At the RPBE level, interstitial N at the coincidence interface of C54 TiSi2(001) with N-terminated wurtzite AlN(000-1) (1 solute atom/0.79 nm², supercell matching 4:9 surface cells, rotation θ = 0.1°, ε(AlN) = 2.5%, 1.9%, with a < b < c) (remark: not checked against measurements; an idealized interface, with no sites tried inside the AlN) shows a segregation energy for the energetically preferred site, interstitial solute in bulk TiSi2 as reference (negative = stable segregation) of -1.95 eV.